Calculated properties

Task: estimate the r²SCAN result for Be₂Ge₃O₈ in Pmn2₁.
Answer: shear modulus 149 GPa and Young modulus 369 GPa

Task: estimate the r²SCAN result for NiPtO₃ in R3c.
Answer: shear modulus 95 GPa and Young modulus 249 GPa

Q: What does r²SCAN+rVV10 give for (SF₃)(BF₄) in R3?
A: The shear modulus is 3 GPa and the Young modulus is 8 GPa.

Task: estimate the r²SCAN result for Bi₂Zr₂O₇ in P2₁2₁2₁.
Answer: shear modulus 54 GPa and Young modulus 132 GPa

Q: What does r²SCAN+rVV10 give for ScIn₂S₄ in Imma?
A: The shear modulus is 17 GPa and the Young modulus is 46 GPa.

Q: What does r²SCAN give for YPd₂B₂C in I4/mmm?
A: The shear modulus is 66 GPa and the Young modulus is 176 GPa.

Task: estimate the r²SCAN result for Sc₃AlO₆ in R3̄.
Answer: shear modulus 95 GPa and Young modulus 246 GPa

Task: estimate the r²SCAN result for Sr₃LaAgMn₂O₉ in P321.
Answer: shear modulus 61 GPa and Young modulus 157 GPa